{"compound": "stannite Cu2ZnGeTe4", "method": "HSE06", "theoretical lowest direct bandgap [eV]": 0.453}
{"compound": "ordered MgSn0.5Si0.5N2", "space_group": "I-4", "method": "PBE", "theoretical lowest direct bandgap [eV]": 2.324}